DFT results

Within PBEsol, AgY4(1 0 1) [I4/mmm] (6.9 Å thick film) is found to have a specific surface energy of 1.17 J/m2.

Within optB88-vdW, Lu replacing Mg (Lu_{Mg}) (4-fold site) in Mg2O4Si [Cmc21] (1 out of 12) (remark: doubtful: it includes the strain energy of another functional's geometry) is found to have a substitutional energy of 1.30 eV.

Within PBEsol, a neutral Ni-on-Cu antisite defect (Ni_{Cu}) in CoCuNiSi [F-43m] (32-site supercell) is found to have a mean density of states in a window of roughly ±0.4 eV centred on EF of 0.670 states/eV per atom and a largest local magnetic moment (spin contribution) of 0.000 Bohr magnetons.

Within PBEsol, a neutral Pt-on-Y antisite in Mg3Y3PtPd2 [P31m] (54-atom cell, from the pure elements) is found to have a formation energy E_f of 1.09 eV.

Within HSE06, Cs4O4Rh(0 1 0) [C2/m] (13.2 Å thick film) is found to have a calculated band gap of 2.21 eV.

Nb10PtAu [P-1] was studied in HSE03, where its calculated band gap equals 0.00 eV.

Within HSE06, Co2Rb2RhS4 [Fmmm] is found to have a largest local magnetic moment (spin contribution) of 1.210 Bohr magnetons.

CNSc4 [C2/m] was studied in TM, where its mean density of states in a window of roughly ±0.2 eV centred on EF equals 0.518 states/eV per atom.

Within r2SCAN+D3(BJ), CrS6Ta2 [C2/m] is found to have an a-axis lattice constant of 15.42 Å, a unit cell dimension b of 3.388 Å, a cell length c of 7.127 Å, a density of 5.672 g/cm³, a ⟨dNN⟩ of 2.396 Å and a β (conventional cell) of 107.6 deg.

BaBiLi(1 0 0) [P4/nmm] (14.9 Å thick film) was studied in PBEsol, where its electron affinity equals 2.12 eV.

The (010) surface of Cu2HgGeS3Se [Cm] (11.7 Å film) was studied in HSE06, where its E_vac − E_VBM equals 6.24 eV.

Within r2SCAN+SOC, Ti3TaRu2 [P4/mmm] is found to have a mean density of states in a window of roughly ±0.4 eV centred on EF of 0.612 states/eV per atom.